First-principles data

| compound | case | theory | remark | adsorption energy, negative when adsorption is favourable [eV] |
|---|---|---|---|---|
| SiMe3Cl adsorbed on dried amorphous SiO2, with strained, exposed Si and 1.4 free OH per nm² | coverage 0.69 per nm², intact | rev-vdW-DF2//r2SCAN+rVV10 | the same calculation in r2SCAN+rVV10 missed its lab check; one small patch, and a learned potential made the glass; the surface is metastable, as it has a lower form | -0.63 |